[GFN1-xTB (tight binding)] ordered Sn₀.₁₂₅Si₀.₈₇₅C (space group P3m1): electron effective mass = 0.74 m_e
[DFT-r2SCAN] TiO2 (space group P3221), +1.2% biaxial strain in the (11-20) plane: electron effective mass = 1.20 m_e; vs experiment: unstrained TiO2 (anatase, I41/amd): electron mass = 1 m_e (single crystal)
[DFT-PBEsol] geikielite (MgTiO3) (space group R-3), -3% uniaxial strain along [11-20] (remark: doubtful: the k-points may have missed a band edge, or a crossing of bands): electron effective mass = 3.42 m_e
[DFT (LDA)] MoSeTe, two-dimensional crystal, both in-plane lattice constants changed by +2.4%: electron effective mass = 0.48 m_e
[DFT-PBE] Ge₂HfTiO₆ (space group Fm3̄m): electron effective mass = 0.28 m_e
[DFT-PBEsol] SiGeP2O (space group P21): electron effective mass = 0.35 m_e
[DFT (LDA)] K₂S₂O₄ClF (space group Pm), uniaxial [100] strain of -1% (remark: doubtful: it relaxed to a cell whose proportions differ from the given one's by over 8%): electron effective mass = 0.31 m_e
[DFT-PBEsol] SnSi₅C₆ (space group R3), (0001) biaxial strain, ε = +0.8%: electron effective mass = 0.39 m_e
[DFT-r2SCAN] YAlO₃ (space group R32): electron effective mass = 0.54 m_e
[RPBE] NaLiTa₂O₆ (space group P4/mmm) (remark: doubtful): electron effective mass = 0.41 m_e
[PBE+D3(BJ)] CdZn₅S₆ (space group P3m1): electron effective mass = 0.18 m_e
[DFT-PBE] HfPbSi2N4O2 (space group P1): electron effective mass = 0.82 m_e
[PBEsol+D3] diamond (C), (001) biaxial strain, ε = -1%: electron effective mass = 0.39 m_e; vs experiment: unstrained C (diamond, Fd-3m): electron mass = 0.386 m_e (single crystal, conductivity, time-resolved cyclotron resonance)
[GFN1-xTB (tight binding)] Ge₅Si₉ (space group Cm) (remark: doubtful): electron effective mass = 0.35 m_e
[DFT-PBE] TiPtS₄ (space group P2/m), lattice fixed to that of HfPtS₄ (remark: doubtful): electron effective mass = 1.38 m_e
[DFT-r2SCAN] PbCdTe₂ (space group P3m1): electron effective mass = 0.33 m_e